## electron-induced loss of a singly charged fluorine cation from gas-phase CHFClI leaving neutral CHClI and 2 free electrons
r2SCAN-D4//ωB97X-D3(BJ) results
thermochemical threshold energy at 0 K: 21.93 eV

## neutral Ti atom in vacuum, lowest-energy spin-unrestricted solution found
scalar-relativistic Hartree-Fock results
net number of unpaired spins: 2

## Ir (space group Fm-3m), Mg on Ir's site at the top of the slip by 1/6[11-2] on (111)
PBEsol on r2SCAN geometries results
remark: not checked against measurements
segregation energy (on the site nearest the fault plane, negative if bound): -0.168 eV

## amorphous Al2O3 with 7.2 OH per nm², Mo(CO)6 adsorbed on a full inhibitor layer of 2,2,6,6-tetramethyl-3,5-heptanedione (enol) (bound by Hthd + OH* → C11H19O2* + H2O; 1.8 per nm²), less one molecule per cell,, 1.11 nm² cell
optB88-vdW//r2SCAN+rVV10 results
remark: not checked against measurements; one patch of a glass that a learned potential made; the slab has a lower form
molecular adsorption energy (negative if bound): -0.89 eV

## thermal ALD growth of IrAl (Ir(acac)3 → AlI3 → H2) on IrAl(110) with Al/Ir termination, doses: 10 Pa for 2 s then 100 Pa for 10 s then 100 Pa for 10 s, with 5 s purges, acac: acetylacetonate
a mean-field microkinetic model on RPBE//rev-vdW-DF2 (worse than guessing on published processes) results
remark: this model missed its lab check; the model has no sink for the precursor's carbon, so any that stays limits growth; no growth of IrAl; that may be false, as this functional puts deposition too far uphill
net Al growth per cycle (100 °C): 0.00 atoms/nm²
net Ir growth per cycle (100 °C): 0.00 atoms/nm²
net Al growth per cycle (200 °C): 0.00 atoms/nm²
net Ir growth per cycle (200 °C): 0.00 atoms/nm²
net Al growth per cycle (300 °C): 0.00 atoms/nm²
net Ir growth per cycle (300 °C): 0.00 atoms/nm²

## non-crystalline In–Ga–Zn oxide with [In]:[Ga]:[Zn] = 2:1:2, Zn atom (neighbours O at 1.98, 2.00 and 2.12 Å; H at 1.60 Å; nearest metal Ga at 2.85 Å; 1.6 Å from the defect) at an O vacancy holding one H (charge +1; as H on metal; the missing O was bonded to 2 In, 1 Ga and 1 Zn; nearest metals Zn at 1.9 Å, In at 2.2 Å, Ga at 2.4 Å, In at 2.6 Å and Zn at 3.1 Å)
DFT (r2SCAN) results
remark: such values missed their lab check; a learned potential made the glass
quadrupole coupling C_Q of ⁶⁷Zn: 27.7 MHz
field-gradient asymmetry η: 0.62

## sinoite (disilicon dinitride oxide), Al-vacancy pair (Al_Si–V_O), charge 0, spin 1/2, about C1 symmetry, nucleus: Si with 1 O at 1.62 Å and 3 N at 1.72 to 1.74 Å, 3.02 Å from the atom with the most spin
r2SCAN on HSE06 geometries results
remark: this charge is never the stable one; the isotropic part lacks core polarization
isotropic ²⁹Si hyperfine coupling a: -12.4 MHz
axial ²⁹Si hyperfine coupling b (A∥ = a + 2b): -1.36 MHz

## TiSi2 (titanium disilicide) (space group Fddd), isolated [010] nanowire with a diameter of 1.32 nm, made, a shortest and c longest, Ti27Si54 per period, 81 atoms in total
DFT (r2SCAN) results
remark: partly reconstructed from the ideal cut
density of states at the Fermi level: 0.424 states/(eV atom)

## clean TiN(100), reaction RuO4 → RuO3* + O* at a full inhibitor layer of isopropanol (bound by iPrOH → C3H7O* + ½ H2; 5.0 per nm²), 1.78 nm² supercell, gas pressure 10 Pa
transition-state theory on optB88-vdW//r2SCAN+rVV10 results
remark: not checked against measurements; from a constrained structure, not a true saddle; its electronic state is in doubt; other bonds change too; with estimated vibrations
Arrhenius activation energy of the reaction from the adsorbed state (250 °C): 0.75 eV
log10 of the rate constant of the reaction from the adsorbed state in s⁻¹ (250 °C): 6.0
log10 of the reverse rate constant in s⁻¹ (250 °C): 11.4
log10 of the forward rate per site in s⁻¹, ignoring the reverse reaction (250 °C): 4.2

## reaction Zn(C2H5)(dmap)* → Zn(dmap)* + C2H5* on Ni(111), dmap: 1-dimethylamino-2-propoxide
r2SCAN+rVV10//rev-vdW-DF2 results
remark: the same calculation in rev-vdW-DF2 missed its lab check
activation barrier from the adsorbed reactant: 0.19 eV
energy of the transition state relative to the gas-phase reactant: -2.64 eV

## clean (110) surface of tungsten, reaction HfCp(NMe2)3 → Hf(C5H5)(NMe2)2* + NMe2* (HfCp(NMe2)3 = (cyclopentadienyl)tris(dimethylamido)hafnium) at a full inhibitor layer of N,N-dimethylaniline (bound by PhNMe2 → C8H10N* + ½ H2; 2.0 per nm²), 1.48 nm² supercell, gas pressure 10 Pa
transition-state theory on optB88-vdW//r2SCAN+rVV10 results
remark: not checked against measurements; from a constrained structure, not a true saddle; the final products' energy is unknown; with estimated vibrations
log10 of the net rate per site in s⁻¹, ignoring competing reactions (150 °C): -73.8
log10 of the net rate per site in s⁻¹, ignoring competing reactions (250 °C): -61.1
log10 of the net rate per site in s⁻¹, ignoring competing reactions (350 °C): -52.4

## rutile TiO2 with 1 Ti replaced by Al and 1 by Ta in a supercell of 8 formula units, most stable configuration found, (001)-oriented film, -2% in-plane biaxial strain, Cm symmetry, axes of the ideal rutile cell, a ≤ b, monodomain, fixed strain, 0 K
r2SCAN+rVV10 with PBEsol's Born charges and ε∞ results
remark: this method missed its lab check; the cell is polar, so this may be a frozen ferroelectric's response; undoped rutile TiO2 comes out much too soft
lowest principal static permittivity: 75.8
middle principal static permittivity: 85.7
highest principal static permittivity: 166

## non-crystalline In–Ga–Zn oxide with [In]:[Ga]:[Zn] = 5:1:3, O atom (of a hydroxyl; neighbours Ga at 1.96 Å (which has 4 O), In at 2.27 Å (6 O), In at 2.30 Å (6 O); H at 1.001 Å; 1.0 Å from the defect) at interstitial H (charge +1; as a hydroxyl; nearest metals Zn at 2.4 Å, In at 2.6 Å, Ga at 2.6 Å, In at 2.8 Å and In at 3.1 Å), broadening of 1 eV, energy axis shifted so the ZnO peak matches experiment
LAK with a full core hole on r2SCAN geometries results
remark: such values missed their lab check; a learned potential made the glass
onset of the O K-edge absorption (where the cross-section reaches 0.25 Mb): 533.90 eV
centroid of the O K-edge absorption (over 528 to 548 eV): 539.48 eV
peak energy of the O K-edge absorption (1st of 2 peaks): 536.1 eV
peak energy of the O K-edge absorption (2nd of 2 peaks): 539.6 eV

## anatase cell of 8 TiO2 units with 4 of its titanium atoms replaced by silicon, one SQS realization, zero-stress geometry, s.g. P2221, axes in the parent anatase setting with a ≤ b, fixed-cell monodomain response at 0 K
DFT-PBEsol results
remark: the same calculation in r2SCAN+rVV10 missed its lab check
permittivity between fields of ±1 MV/cm (along b): 21.9
polarization induced by 1 MV/cm (along b): 1.85 μC/cm²
energy density stored at 1 MV/cm (along b): 0.93 J/cm³

## [Bi(C4H4O6)(H2O)5]⁺(aq), distorted pentagonal bipyramidal, singlet, ligand bound by 1 alcohol O and 1 carboxyl O, protonated at alcohol O and carboxyl O; ligand, in any protonation state: L-tartrate
ωB97M-V/SMD//B3LYP-D4 with no outer waters results
HOMO energy: -9.841 eV
LUMO energy (may be a diffuse state): 0.574 eV
continuum solvation energy: -422.1 kJ/mol
dipole moment (about the center of mass): 14.65 D

## near-interface N dangling bond back-bonded to two Si for Si3N4 on polar GaN faces, 2.4 Å into the amorphous Si3N4 from interface 2, the N face, (000-1), of GaN against Si3N4, total charge 0, reaction: N• + H2 → N-H + H
RPBE results
remark: one path at one site in one model; the released atom ends up bonded, not free; not checked against measurements
forward barrier: 0.85 eV